{"formula": "PdNiGe2", "sg": "P21/m", "case": "-1.5% biaxial strain in the (001) plane", "xc": "DFT (PBEsol)", "density of electronic states g(E) within roughly 0.2 eV on either side of the Fermi level [states/eV per atom]": 0.336}
{"formula": "trigonal ScGe2GaTe5", "sg": "#156", "case": "in the ScGe2SbTe5 lattice", "xc": "DFT (PBE)", "density of electronic states g(E) within roughly 0.2 eV on either side of the Fermi level [states/eV per atom]": 0.369}
{"formula": "Nb3RuCN2", "sg": "I4mm", "xc": "PW91", "density of electronic states g(E) within roughly 0.2 eV on either side of the Fermi level [states/eV per atom]": 0.577}
{"formula": "monoclinic ordered Ta0.5Nb1.5Se3", "sg": "#6", "xc": "PW91+SOC", "density of electronic states g(E) within roughly 0.2 eV on either side of the Fermi level [states/eV per atom]": 0.423}